Computed values

We ran r2SCAN+rVV10 on FeO₄Sb (No. 14) and found that its spin polarisation of a current along its best direction is 0.0 %, its largest altermagnetic splitting is 0.00 eV, its mean altermagnetic splitting is 0.000 eV and its lead of the best altermagnetic order over the best other is -3.4 meV per magnetic atom.
When CrO₃Pb (No. 62) is calculated with r2SCAN+U, the spin polarisation of a current along its best direction is 0.0 %, the largest altermagnetic splitting is 0.00 eV, the mean altermagnetic splitting is 0.000 eV and the lead of the best altermagnetic order over the best other is -63.5 meV per magnetic atom.
When KCoMnF7 (P-1) is calculated with r2SCAN+U, the spin polarisation of a current along its best direction is 0.0 %, the largest altermagnetic splitting is 0.00 eV and the mean altermagnetic splitting is 0.000 eV.
We ran DFT-r2SCAN on BiCu₂NaO₄ (No. 42) and found that its spin polarisation of a current along its best direction is 0.0 %, its largest altermagnetic splitting is 0.00 eV, its mean altermagnetic splitting is 0.000 eV and its lead of the best altermagnetic order over the best other is -3.3 meV per magnetic atom.
When Cl₅Cs₂IrO (No. 63) is calculated with r2SCAN+rVV10, the spin polarisation of a current along its best direction is 0.0 %, the largest altermagnetic splitting is 0.00 eV and the mean altermagnetic splitting is 0.000 eV.
We ran r2SCAN+U on FeNiO₆Re (No. 102) and found that its spin polarisation of a current along its best direction is 0.0 %, its largest altermagnetic splitting is 0.00 eV, its mean altermagnetic splitting is 0.000 eV and its lead of the best altermagnetic order over the best other is -6.4 meV per magnetic atom.
When Cl₂F₄IrK (No. 15) is calculated with DFT-r2SCAN, the spin polarisation of a current along its best direction is 0.0 %, the largest altermagnetic splitting is 0.00 eV, the mean altermagnetic splitting is 0.000 eV and the lead of the best altermagnetic order over the best other is -4.9 meV per magnetic atom.
When LaCo2AsN (Cmcm) is calculated with DFT-r2SCAN, the spin polarisation of a current along its best direction is 4 %, the largest altermagnetic splitting is 0.37 eV, the mean altermagnetic splitting is 0.046 eV and the lead of the best altermagnetic order over the best other is 20.1 meV per magnetic atom.
When P₂TiV (No. 58) is calculated with DFT-r2SCAN, the spin polarisation of a current along its best direction is 0.0 %, the largest altermagnetic splitting is 0.00 eV, the mean altermagnetic splitting is 0.000 eV and the lead of the best altermagnetic order over the best other is -102.4 meV per magnetic atom.
We ran DFT-r2SCAN on CoGa₂Mn (No. 136) and found that its spin polarisation of a current along its best direction is 0.0 %, its largest altermagnetic splitting is 0.00 eV, its mean altermagnetic splitting is 0.000 eV and its lead of the best altermagnetic order over the best other is -14.3 meV per magnetic atom.
When NaO₆OsSr₂ (No. 14) is calculated with DFT-r2SCAN, the spin polarisation of a current along its best direction is 0.0 %, the largest altermagnetic splitting is 0.00 eV, the mean altermagnetic splitting is 0.000 eV and the lead of the best altermagnetic order over the best other is -18.3 meV per magnetic atom.
When Ba₂GdMoO₆ (No. 12) is calculated with r2SCAN+U, the spin polarisation of a current along its best direction is 0.0 %, the largest altermagnetic splitting is 0.00 eV and the mean altermagnetic splitting is 0.000 eV.
We ran r2SCAN+U on AlCr₂F₁₂K₄ (No. 131) and found that its spin polarisation of a current along its best direction is 0.0 %, its largest altermagnetic splitting is 0.00 eV, its mean altermagnetic splitting is 0.000 eV and its lead of the best altermagnetic order over the best other is -0.5 meV per magnetic atom.
We ran r2SCAN+U on AlFe₂O₄ (No. 74) and found that its spin polarisation of a current along its best direction is 0.0 %, its largest altermagnetic splitting is 0.00 eV, its mean altermagnetic splitting is 0.000 eV and its lead of the best altermagnetic order over the best other is -13.0 meV per magnetic atom.
When NiO₄Te (No. 14) is calculated with r2SCAN+U, the spin polarisation of a current along its best direction is 0.0 %, the largest altermagnetic splitting is 0.00 eV, the mean altermagnetic splitting is 0.000 eV and the lead of the best altermagnetic order over the best other is -4.9 meV per magnetic atom.
When Mn2TlSbTe (P4mm) is calculated with DFT-r2SCAN, the spin polarisation of a current along its best direction is 0.0 %, the largest altermagnetic splitting is 0.00 eV, the mean altermagnetic splitting is 0.000 eV and the lead of the best altermagnetic order over the best other is -1.7 meV per magnetic atom.
We ran r2SCAN+U on FeO₄V (No. 20) and found that its spin polarisation of a current along its best direction is 0.0 %, its largest altermagnetic splitting is 0.00 eV, its mean altermagnetic splitting is 0.000 eV and its lead of the best altermagnetic order over the best other is -2.5 meV per magnetic atom.
We ran r2SCAN+U on F₆FePd (No. 12) and found that its spin polarisation of a current along its best direction is 0.0 %, its largest altermagnetic splitting is 0.00 eV and its mean altermagnetic splitting is 0.000 eV.
When F₇FeKMn (No. 74) is calculated with r2SCAN+U, the spin polarisation of a current along its best direction is 0.0 %, the largest altermagnetic splitting is 0.00 eV, the mean altermagnetic splitting is 0.000 eV and the lead of the best altermagnetic order over the best other is -6.2 meV per magnetic atom.
We ran DFT-r2SCAN on NiOsS4 (P21/c) and found that its spin polarisation of a current along its best direction is 0.0 %, its largest altermagnetic splitting is 0.00 eV, its mean altermagnetic splitting is 0.000 eV and its lead of the best altermagnetic order over the best other is -11.6 meV per magnetic atom.
We ran r2SCAN+rVV10 on ClCu₂H₃O₃ (No. 11) and found that its spin polarisation of a current along its best direction is 0.0 %, its largest altermagnetic splitting is 0.00 eV, its mean altermagnetic splitting is 0.000 eV and its lead of the best altermagnetic order over the best other is -5.9 meV per magnetic atom.
When Ba₂O₆ScW (No. 166) is calculated with r2SCAN+U, the spin polarisation of a current along its best direction is 0.0 %, the largest altermagnetic splitting is 0.00 eV and the mean altermagnetic splitting is 0.000 eV.
We ran DFT-r2SCAN on Cr₂S₃ (No. 167) and found that its spin polarisation of a current along its best direction is 0.0 %, its largest altermagnetic splitting is 0.00 eV, its mean altermagnetic splitting is 0.000 eV and its lead of the best altermagnetic order over the best other is -74.3 meV per magnetic atom.
When NaZr2VF11 (C2/m) is calculated with r2SCAN+U, the spin polarisation of a current along its best direction is 0.0 %, the largest altermagnetic splitting is 0.00 eV and the mean altermagnetic splitting is 0.000 eV.